Simulation summary

Within ωB97M-V/SMD//B3LYP-D4, the reaction in water in which HF, acting with acetic acid, cleaves the Si–O bond of a SiF3-OSiH3 cluster used to model SiO2 (explicit solvation by 3 extra waters, 1 molar etchant in preassociated form, associative channel) (remark: this method missed its lab check) is found to have a Gibbs energy barrier at 25 °C (largest rise from the reactants or any minimum reached first) of 28.0 kJ/mol and a log10 of the Eyring rate per bond in s⁻¹ (25 °C, 1 mol/L of preassociated etchant) of 7.9.
the reaction SiHCH3* → CH3* + SiH* on Si-terminated IrSi(011) (axes b < a < c) was studied in harmonic transition-state theory on RPBE//rev-vdW-DF2, where its log10 of the forward rate constant in s⁻¹ (200 °C) equals 3.5, its log10 of the forward rate constant in s⁻¹ (300 °C) equals 5.1, its log10 of the forward rate constant in s⁻¹ (400 °C) equals 6.2 and its log10 of the backward rate constant in s⁻¹ (300 °C, per site at unit coverages) equals 3.9.
Within r2SCAN meta-GGA, an O atom (bonded to 2 Ga; 2.90 Å from the defect) at an O vacancy holding one H (charge +1; as H on metal; the missing O was bonded to 2 In and 1 Zn; nearest metals Zn at 1.9 Å, In at 2.1 Å, In at 2.3 Å, Ga at 3.2 Å and Ga at 3.3 Å) in amorphous InGaZnO4 quenched at 270 K/ps (remark: such values missed their lab check; a learned potential made the glass) is found to have a quadrupole coupling C_Q of ¹⁷O of 4.66 MHz and a field-gradient asymmetry η of 0.83.
Within r2SCAN+rVV10 with HSE06 band edges, Si on Ga's site in zinc-blende GaSb [F-43m] (with the pure elements as reservoirs) (remark: an unsure finite-size correction; not checked against measurements) is found to have a formation energy with Fermi level in mid gap of 1.15 eV and a most stable charge with Fermi level in mid gap of 1 e.
Within r2SCAN+rVV10, a free-standing (-111) film of 5 cation layers cut from monoclinic (P21/c) ZrO2 (with 2 H2O taken up on each face per 44 Å² cell) (remark: not checked against measurements; sensitive to the arrangement of H) is found to have a magnitude of the difference between its faces' vacuum levels of 0.00 eV and a change in ionisation energy from the bare film (from the bulk band edge, mean of both faces) of -0.54 eV.
the reaction MoCp(CO)2(NO)(g) + 3 HCOOH(g) → Mo(s) + HCN(g) + 9 CO(g) + 5 H2(g) was studied in CCSD(T) with measured sublimation enthalpies, where its reaction enthalpy at 298 K equals 4.80 eV.
Within RPBE, Cu-site Cl at the symmetric tilt grain boundary with (101) boundary plane and [010] tilt axis in θ-CuAl2 (Γ = 1/0.92 atoms/nm²) (remark: not checked against measurements; a lower structure of the clean boundary exists) is found to have a Rice-Wang change in the work of separation per solute atom (negative if embrittling) (solute at its most stable site on either fracture surface) of -2.73 eV.
Within optB88-vdW//rev-vdW-DF2, MoOCl4 adsorbed on the (110) facet of Mo3Si with Si as the terminating layer (remark: the same calculation in rev-vdW-DF2 missed its lab check) is found to have an adsorption energy (negative if bound) of -3.50 eV and a formation energy (against Mo(s), HCl(g), H2O(g) and H2(g)) of -4.65 eV.
HfO2 (Pbcn, SG 60) with magnesium at 3.12% of cation sites, charge neutrality being kept by oxygen vacancies at 1.56% of oxygen sites (coherent with the (001) plane of the polar phase at -1% biaxial strain, in its own most stable orientation, one SQS supercell (Hf31MgO63)) was studied in r2SCAN+rVV10 (remark: not checked against measurements), where its theoretical band gap (counting any defect levels) equals 4.36 eV.
Within CCSD(T)//ωB97X-D3(BJ), ion-pair production in the gas phase (e + SiF2(NH2)2 → SiF(NH2)2⁺ + F⁻ + e) (remark: not checked against measurements) is found to have a thermochemical threshold energy at 0 K of 10.10 eV.
the dissociation of an isolated TiClBr3 molecule into TiBr3 and Cl⁻ upon capture of a free electron was studied in PBE0-D3(BJ)//ωB97X-D3(BJ) (remark: not checked against measurements), where its thermochemical threshold energy at 0 K equals 0.28 eV.
Within LC-ωPBE-D3(BJ)/SMD//B3LYP-D4 with no outer waters, the aqueous conversion of [CoF3(OH)(H2O)2]⁻ (octahedral, singlet) to [CoF3(OH)(H2O)]⁻ (trigonal bipyramidal, quintet) (mass-balanced with liquid-phase water) (remark: not checked against measurements; a species may have a lower form) is found to have a standard Gibbs energy change at 25 °C of -36.6 kJ/mol.
the reaction Ir(acac)3* → Ir(CH3C(O)CC(CH3)O)(acac)2* + H* on Ir(111) precovered with 3.7 NH per nm² (1.61 nm² cell, acac: acetylacetonate) was studied in harmonic transition-state theory on r2SCAN+rVV10//rev-vdW-DF2 (remark: the same calculation in rev-vdW-DF2 missed its lab check on clean surfaces' barriers; the layer rearranges into a higher form than its reference, and a lower one may exist; the search may have missed a lower arrangement of the layer; may be too fast, as any rise to the separated fragments isn't counted), where its log10 of the forward rate constant in s⁻¹ (200 °C) equals 11.5, its log10 of the forward rate constant in s⁻¹ (300 °C) equals 11.1 and its log10 of the forward rate constant in s⁻¹ (400 °C) equals 10.9.
Within HISS, Mg_Zn-H complex near the a-Al2O3/a-InGaZn4O7 interface (in the amorphous InGaZn4O7, 2.4 Å away from interface 1) (remark: one site in one model; shallow levels aren't counted) is found to have a stable charge across the gap of amorphous InGaZn4O7 of 1 e.
B-doped rocksalt Al0.75Sc0.25N with 4.17% of the cation sites substituted (zero external stress, random alloy modelled by one Al34Sc12B2N48 SQS) was studied in r2SCAN+rVV10, where its volume per cation site equals 18.20 Å³.
Within B2GP-PLYP-D3(BJ)//ωB97X-D3(BJ), the dissociation of an isolated GeCl3 molecule into GeCl2 and Cl⁻ upon capture of a free electron (remark: not checked against measurements) is found to have a thermochemical threshold energy at 0 K of -1.60 eV.
the gas-phase reaction CH3C(O)OH + Si(OH)3(Si(OH)3) → SiH(OH)3 + Si(OH)3(OC(O)(CH3)) (second reactant: a molecular model of an oxygen vacancy, which is an Si-Si bond; surface modeled: silica) was studied in PBE0-D3(BJ)//ωB97X-D3(BJ) (remark: not checked against measurements), where its activation enthalpy at 298 K (from separated reactants, singlet path) equals 98.8 kJ/mol.
CF3⁻ formation from (CF3)2CO by gas-phase DEA with loss of neutral CF3CO (parent molecule: hexafluoroacetone) was studied in ωB97M-V//ωB97X-D3(BJ) (remark: not checked against measurements), where its thermochemical threshold energy at 0 K equals 1.71 eV.
Within rev-vdW-DF2, adsorbed CH3C(C)CH on Al/Ni-terminated NiAl(110) is found to have a net Bader charge on the adsorbate of -1.82 e, a work function change on adsorption (one adsorbate per 0.94 nm²) of -0.53 eV and a highest harmonic wavenumber of the adsorbate of 3021 cm-1.
The etch step (*O)3SnF + HF(g) → (*O)2SnF2···*OH (HF adding across the Sn-O back bond; Sn in place of the reacting Si atom) on α-cristobalite SiO2(101) with 4.9 single silanols per nm² (1.63 nm² cell) was studied in transition-state theory on r2SCAN+rVV10 (remark: this method missed its lab check on barriers; a lower adsorbed state, with the proton already passed, may exist), where its log10 of the rate constant of crossing the barrier in s⁻¹ (from the adsorbed state, 25 °C) equals 8.3, its log10 of the rate constant of crossing the barrier in s⁻¹ (from the adsorbed state, 250 °C) equals 10.3 and its log10 of the rate constant of crossing the barrier in s⁻¹ (from the adsorbed state, 600 °C) equals 11.4.
The reaction [C4H7O2]* + MoCl5 → Cl* + [C4H7O2]MoCl4* at a full inhibitor layer of butanoic acid (bound by nPrCOOH + OH* → C4H7O2* + H2O; 4.5 per nm²) on a-Al2O3 (7.2 OH/nm²) (1.11 nm² supercell) was studied in rev-vdW-DF2//r2SCAN+rVV10 (remark: not checked against measurements; from a constrained structure, not a true saddle; one patch of a glass that a learned potential made; the constraint may raise the top; the slab has a lower form), where its transition-state energy (relative to the separated reactants) equals 0.37 eV and its activation barrier (from the adsorbed state) equals 0.89 eV.
the reaction Sc(CH3NCH2)(N(CH3)2)2* → Sc(N(CH3)2)2* + CH3NCH2* on Al/Sc-terminated Al3Sc(111) was studied in rev-vdW-DF2 (remark: this method missed its lab check), where its activation barrier from the adsorbed reactant equals 0.42 eV.
gaseous Zn(SMe) (name: (methanethiolato)zinc) was studied in r2SCAN-D4//ωB97X-D3(BJ) (remark: not checked against measurements), where its vertical ionization energy equals 7.99 eV, its adiabatic ionization energy equals 7.91 eV, its vertical electron affinity equals 1.37 eV, its adiabatic electron affinity equals 1.55 eV and its anion vertical detachment energy equals 1.83 eV.
the gas-phase ion-pair formation e⁻ + Zr(NMe2)2 → Zr(NMe2)⁺ (rearranged) + NMe2⁻ + e⁻ was studied in B2GP-PLYP-D3(BJ)//ωB97X-D3(BJ) (remark: not checked against measurements; a ground state's spin is unsure), where its thermochemical threshold energy at 0 K equals 9.05 eV.
Me-amd* + NH3* → HMe-amd* + NH2* on the Ru(10-15) surface (HMe-amd: N,N'-dimethylacetamidine, Me-amd: N,N'-dimethylacetamidinate) was studied in harmonic transition-state theory on optB88-vdW//rev-vdW-DF2 (remark: the same calculation in rev-vdW-DF2 missed its lab check on barriers), where its log10 of the forward rate constant in s⁻¹ (200 °C, per site at unit coverages) equals 3.5, its log10 of the forward rate constant in s⁻¹ (300 °C, per site at unit coverages) equals 4.9, its log10 of the forward rate constant in s⁻¹ (400 °C, per site at unit coverages) equals 5.8 and its log10 of the backward rate constant in s⁻¹ (300 °C, per site at unit coverages) equals 6.2.
the gas-phase reaction S(NEt2)2 → S(NEt2) + NEt2 was studied in a collision-limit estimate on ωB97M(2)//PBE0-D3(BJ) (remark: not checked against measurements), where its log10 of an upper bound on the high-pressure rate constant in s⁻¹ (200 °C) equals -1.7, its log10 of an upper bound on the high-pressure rate constant in s⁻¹ (300 °C) equals 2.1 and its log10 of an upper bound on the high-pressure rate constant in s⁻¹ (400 °C) equals 4.8.
Within ωB97M-V without VV10//ωB97X-D3(BJ), gaseous LuCl3 (name: lutetium trichloride) (remark: not checked against measurements) is found to have a mean static electronic polarizability of 11.4 Å³.
V on Nb's site in Nb [Im-3m] was studied in GGA-PBEsol (remark: it's magnetic in only some functionals), where its local magnetic moment of the V defect atom along the cell's equals 0.00 μB.
wurtzite Al0.67Sc0.33N with Zn on 8.33% of the cation sites and Hf on 8.33% of the cation sites (stress-free, one quasi-random Al24Sc16Hf4Zn4N48 cell, single domain) was studied in r2SCAN+rVV10 (remark: not checked against measurements; functionals disagree widely), where its piezoelectric constant e33 equals 3.17 C/m².
The reaction O(surface) + F2(g) → 2 F(surface) + 1/2 O2(g) on initially bare α-MoO3(010), after replacing 5.4 O per nm² by 2 F each (1.29 nm² cell) was studied in r2SCAN+rVV10 (remark: not checked against measurements; a rebuilt layer, which a real surface needn't reach; the slab may be too thin), where its mean reaction energy (from zero up to this coverage) equals -3.61 eV.
A substitutional C impurity at the B site (C(B)) in cubic AsB (charge-neutral paramagnetic centers with 1 unpaired electron, N_def = 1×10^20 cm^-3) was studied in HSE06 (partly with r2SCAN force constants) + T-matrix and Boltzmann transport (remark: the same calculation in r2SCAN missed its lab check; leaves out scattering by the defect's spin or reorientation; rough, as its electronic state depends on the k-points; the force constants are rough), where its mean phonon-defect scattering rate from the mass change alone (1.5 THz) equals 5.5e-05 ns⁻¹, its mean phonon-defect scattering rate from the mass change alone (2 THz) equals 0.00018 ns⁻¹, its mean phonon-defect scattering rate from the mass change alone (3 THz) equals 0.0010 ns⁻¹, its mean phonon-defect scattering rate from the mass change alone (4 THz) equals 0.0047 ns⁻¹, its mean phonon-defect scattering rate from the mass change alone (6 THz) equals 0.016 ns⁻¹ and its mean phonon-defect scattering rate from the mass change alone (8 THz) equals 0.0037 ns⁻¹.
Within scalar-relativistic r2SCAN, an isolated neutral O–Ne atom pair (lowest electronic state identified) is found to have a highest occupied orbital energy (0.3 Å apart) of -5.47 eV, a highest occupied orbital energy (0.35 Å apart) of -5.26 eV, a highest occupied orbital energy (0.4 Å apart) of -4.68 eV, a highest occupied orbital energy (0.45 Å apart) of -3.46 eV, a highest occupied orbital energy (0.5 Å apart) of -3.08 eV and a highest occupied orbital energy (0.6 Å apart) of -1.57 eV.